First-principles data

Compound & Symmetry & Case & Method & Remark & Electronic density of states near the Fermi level (within about 0.2 eV) [states/eV per atom] \\
\hline
Au$_{5}$Cu$_{6}$Zn(001) slab & Immm & 17.7 Å film & vdW-DF2 & doubtful & 0.309 \\